LAK on r²SCAN geometries gives a Zn atom (bonded to 4 O at 1.94 to 2.07 Å) in amorphous form of InGaZnO₄ (pristine structure from quench run 5) (remark: such values missed their lab check; a learned potential made the glass) a ⁶⁷Zn NQCC (C_Q) of 19.4 MHz.

transition-state theory on optB88-vdW//r²SCAN+rVV10 gives the reaction [C6H5N]H* + MoO2Cl2 → [C6H5N]MoO2Cl* + HCl at a full inhibitor layer of aniline (bound by aniline + OH* → C6H6N* + H2O; 3.4 per nm²) on amorphous SiO2 with 4.1 OH per nm² (1.45 nm² cell, gas at 10 Pa) (remark: not checked against measurements; one patch of a glass that a learned potential made; the slab has a lower form; with estimated vibrations) a log10 of the rate constant from the adsorbed state in s⁻¹ at 400 °C of -0.4.